1. gas-phase reaction of Ru(dmbd)(CO)2 with PH3 yielding RuH(dmbd)(PH2)(CO)2 via oxidative addition, dmbd: 2,3-dimethylbutadiene: PW6B95-D3(BJ)//ωB97X-D3(BJ) (remark: the same calculation in ωB97M-V missed its lab check on activation energies; a lower saddle may exist) transition-state enthalpy at 298 K (relative to the separated reactants, singlet path, step 2 of 2) -34.8 kJ/mol
2. diamond cubic Si (Fd-3m), Au on Si's site next to interstitial Mn, charge +1, spin 3/2, about C3v symmetry, nucleus: Si with 3 Si at 2.35 to 2.37 Å, 1 Au at 2.50 Å and 1 Mn at 2.72 Å, 2.72 Å from the atom with the most spin, mean of 3 alike: DD-PBE0 on HSE06 geometries (remark: may be spin-contaminated; sensitive to the k-mesh) net spin on the atom (in its Voronoi cell) -0.123 electrons